Nd₂O₂Se in P3̄m1, negative charge carriers (e⁻)
functional: r2SCAN + SOC
Seebeck coefficient (1e+18 cm⁻³ doping, 300 K): -492 μV/K
Seebeck coefficient (1e+19 cm⁻³ doping, 300 K): -296 μV/K
Seebeck coefficient (1e+20 cm⁻³ doping, 300 K): -123 μV/K
Seebeck coefficient (1e+21 cm⁻³ doping, 300 K): -31 μV/K

luzonite-type In₀.₂₅Ga₀.₇₅N, calculated at 600 K
functional: DFT-r2SCAN
median mean free path Λ of thermal energy carriers: 79 nm
median speed of heat-carrying phonons: 3.4 km s⁻¹
median τ_ph (heat carriers): 21 ps

CuInGeSe₄ in I4̄
functional: r2SCAN + SOC
remark: The undoped crystal's own electrons and holes change the coefficient by 10 μV/K or more up to 10¹⁸ per cm³ at 900 K, and the second set's often at heavier doping and lower temperature too. Those values hang on the gap, and on giving electrons and holes the same relaxation time. r2SCAN usually makes a gap too narrow. HSE06 gives these bands a gap of 1.64 eV
undoped a-axis Seebeck coefficient at 600 K: -634 μV/K
undoped a-axis Seebeck coefficient at 900 K: -442 μV/K
intrinsic S_cc(600 K): -517 μV/K
intrinsic S_cc(900 K): -291 μV/K

Mg6TiO8 in Fm-3m, electrons
functional: r2SCAN + SOC
Seebeck coefficient (1e+18 cm⁻³ doping, 300 K): -792 μV/K
Seebeck coefficient (1e+19 cm⁻³ doping, 300 K): -594 μV/K
Seebeck coefficient (1e+20 cm⁻³ doping, 300 K): -396 μV/K
Seebeck coefficient (1e+21 cm⁻³ doping, 300 K): -200 μV/K